compound	system	method	remark	result
O diffusion along the Σ17 (410)[001] symmetric tilt grain boundary in fcc Cu	-	r2SCAN	this method missed its lab check	energy of O in the substitutional position above its ground-state configuration there 0.39 eV; energy difference between interstitial O and the most stable state of O there 0.00 eV
gaseous Co(CO)(NO)(SMe2)	name: carbonyl(dimethyl sulfide)(nitrosyl)cobalt	G0W0@ωB97X-D3(BJ)//ωB97X-D3(BJ)	not checked against measurements; spin-contaminated	BE of occupied level 31 (levels counted from the highest, degeneracies grouped) 21.5 eV; BE of occupied level 32 (levels counted from the highest, degeneracies grouped) 23.7 eV; BE of occupied level 33 (levels counted from the highest, degeneracies grouped) 26.1 eV; BE of occupied level 34 (levels counted from the highest, degeneracies grouped) 33.5 eV; BE of occupied level 35 (levels counted from the highest, degeneracies grouped) 34.4 eV
β-Si3N4(0001) with 6.0 Si-H and 6.0 NH per nm²	etch step (*N)2(*NH)SiH + HCl(g) → (*N)(*NH)SiHCl + *NH (HCl breaking the Si-N back bond (to *N)), 1.50 nm² cell	r2SCAN+rVV10	-	E_HOMO − E_vac of the slab before reaction -5.15 eV; E_LUMO (slab, before reaction, vs. vacuum) -0.63 eV; outward dipole moment of the cell at the TS relative to the unreacted surface -0.21 e Å
H:Si(001)-2×1	those unreacted Si-H bonds that were held in place (14 per cell) around the step H* + H* → H2(g) (with both atoms from the first of two neighbouring top atoms that aren't dimerised (SiH-H and SiH-H); each site atom also has an outer H), cell area 2.4 nm²	finite-field PBEsol	not checked against measurements; each bond is taken as a local mode	pre-reaction IR intensity summed over their stretching modes, with the field perpendicular to the surface 182 km/mol